Within rev-vdW-DF2, Ge2Bi2Te5 (No. 160) (remark: without LO-TO splitting) is found to have a top zone-centre optical mode of 174 cm⁻¹.
Within r2SCAN+SOC, Ba4SbAs (No. 123) (keeping the Sr4SbAs lattice) is found to have a calculated energy band gap of 0.00 eV.
Zr3S2Se3Te (No. 156) was studied in hybrid DFT (HSE06), where its calculated energy band gap equals 0.00 eV.
Within DFT-PBEsol, TaSb2 (P-1) is found to have a cell volume per atom of 22.1 A^3/atom.
Within PET-OMAD-S (machine-learned potential), NaBaAs (No. 187) is found to have a C44 of 9.16 GPa, a Poisson's ratio (Hill) of 0.317, a vL (polycrystal) of 3.309 km s⁻¹, a polycrystalline transverse sound velocity of 1.713 km s⁻¹ and an elastic Debye temperature θD of 183.4 K.
Within HSE12s, Be2Hg2STe3 (No. 25) is found to have a calculated smallest valence-to-conduction band gap at the same k-point of 0.974 eV.
Within DFT (r2SCAN), MgHg3Te4 (P-43m) is found to have a cell volume per atom of 35.1 A^3/atom.
Within vdW-DF3-opt1, TaCu2In (No. 225) (+3% biaxial strain parallel to (110), zero out-of-plane strain) is found to have an average DOS within approximately ±0.2 eV of the Fermi level of 0.536 states/eV per atom and an average electron speed at the Fermi level of 3.284 10⁵ m/s.
Within DFT-PBEsol, LaAg4Ga2 (No. 139) is found to have a bulk elastic modulus of 91 GPa.
3R-MoSSe (No. 160) was studied in PBEsol on HSE06 bands + SOC, where its isotropically averaged electron mobility μe at 300 K equals 117.0 cm² V⁻¹ s⁻¹, its μn (⊥ c, T = 300 K) equals 118.8 cm² V⁻¹ s⁻¹, its μn (∥ c, T = 300 K) equals 113.4 cm² V⁻¹ s⁻¹, its average electron mobility in the strained plane at 300 K equals 118.8 cm² V⁻¹ s⁻¹, its 300 K electron mobility, perpendicular to the plane of strain equals 113.4 cm² V⁻¹ s⁻¹ and its μp at 300 K (isotropic average) equals 206.2 cm² V⁻¹ s⁻¹.
Within DFT-PBEsol, Ir2InPb (P4/mmm) is found to have a cell volume per atom of 17.7 A^3/atom.
Within hybrid DFT (HSE06), Al4AsTe3 (No. 139) is found to have a heat of formation of -0.25 eV/atom.